Calculated properties

With r²SCAN, we obtain for the (110) surface of Li$_2$PdSn intermetallic (space group F$\bar{4}$3m) a specific surface energy of 0.88 J m⁻². Calculations on monoclinic O$_2$W with r2SCAN+U yield a rigidity modulus of 105 GPa and a Young's modulus of 275 GPa. Calculations on CdGaF5 (space group C2/c) with r²SCAN yield a net spin moment of 0.00 μ_B/atom. With r2SCAN, quasi-harmonic to first order, we obtain for Sc2NiOs3 (space group R-3m) a r2SCAN-calculated average linear thermal expansivity at T = 300 K of 7.1 ppm/°C, a r2SCAN average linear TEC in the range 300–1000 K of 7.5 ppm/°C, a r2SCAN Grüneisen parameter γ at 300 K of 1.86 and a r2SCAN thermal pressure coefficient at 300 K of 4.67 MPa/K. Calculations on Ag$_3$LiO$_6$Si$_2$ (space group P2$_1$) with r2SCAN+rVV10 yield a mass density of 5.47 g/cm^3, a ΔE vs. competing phases of 41 meV per atom and an atomisation energy per atom of 5.01 eV per atom. With r2SCAN, for the best-conducting or the mean polarisation, we obtain for LiPd$_2$Al$_4$ intermetallic (space group Fd$\bar{3}$m) a lowest plasmon excitation energy (polarization-averaged or polarized along the best-conducting direction) of 2.40 eV. With r2SCAN+rVV10, we obtain for ordered Ga$_2$Te$_{1.5}$Se$_{1.5}$ (space group P1) a calculated band-gap energy of 1.54 eV. Calculations on NbVTc$_2$ intermetallic (space group Fm$\bar{3}$m) with GGA-PBEsol yield a phonon-limited resistivity along the most conductive direction at 300 K, including spin-orbit coupling of 9.49 μΩ cm, a resistivity anisotropy ρ$_{max}$/ρ$_{min}$ with SOC of 1.00, an electrical resistivity due to phonon scattering at 77 K in the Ziman approximation, with spin-orbit interaction of 0.98 μΩ cm, a phonon-limited TCR at 300 K with SOC of 0.385 % per K, a τ$_{Drude}$ (300 K, SOC) of 23.1 fs and a PBEsol plasma energy including spin-orbit coupling of 4.72 eV. Calculations on ordered MgBe$_4$Se$_{3.5}$S$_{1.5}$ (space group P$\bar{4}$m2) (element: Mg) with a learned potential, harmonic, on a structure that the potential relaxed and DFT didn't yield a lowest zone-center optical phonon frequency (MLIP, imaginary shown as negative) of 44 cm⁻¹, a ML-potential frequency of the top Gamma-point phonon excluding the LO shift of 621 cm⁻¹, a MLIP-predicted frequency of the softest cell-doubling mode (negative for an unstable mode) of 19 cm⁻¹, an imaginary soft-mode frequency from an ML potential (most negative value, 0 if none) of 0 cm⁻¹, a MLIP maximum phonon frequency of 621 cm⁻¹ and a MLIP-predicted mean phonon wavenumber of 326 cm⁻¹. Calculations on the (31-2) surface of Cs2GeTe3 (space group C2/m) with r2SCAN+rVV10 yield a specific surface energy of 0.24 J m⁻². Calculations on As$_2$Be$_3$Po$_2$Si (space group P$\bar{4}$m2) with r2SCAN+rVV10 yield a rigidity modulus of 47 GPa and a Young's modulus of 114 GPa. With derived from AMSET without the carriers' screening of phonons (r2SCAN's bands fitted to HSE06's, with spin-orbit coupling), and from the phonons' Boltzmann equation (r2SCAN+rVV10), we obtain for CaLa2Te4 (space group I-42d) a maximum p-type thermoelectric figure of merit at 600 K (κ$_L$ scaled from 300 K) of 0.51. With PBEsol, with HSE06's band energies, we obtain for Rb$_2$PbO$_3$ (rubidium lead oxide) (space group Cmc2$_1$) (carriers: electrons) an electron mobility μ$_e$ along the most favorable axis, from full electron–phonon matrix elements of 45 cm²/Vs, an electron mobility weighted by the density-of-states effective mass to the power 3/2 of 12 cm²/Vs, an electron momentum relaxation time of 10 fs, a magnitude of the Seebeck coefficient at an electron concentration of 10¹⁸ cm⁻³ in that model of 370 uV/K, an acoustic-phonon resistivity share ρ$_{ac}$/ρ for electrons (nearest 5%) of 5 % and a HSE06 electron DOS effective mass of 0.48 m₀. With r²SCAN, we obtain for thortveitite (O$_7$Sc$_2$Si$_2$) a static dielectric constant ε$_0$ of 9.8. Calculations on PoSn$_5$Te$_4$ (space group I4/m) with r2SCAN+rVV10 yield a rigidity modulus of 32 GPa and a Young's modulus of 77 GPa. Calculations on AgAsIn$_2$Te$_2$ (space group I$\bar{4}$m2) with r2SCAN+rVV10 yield a net spin moment of 0.00 μ_B/atom.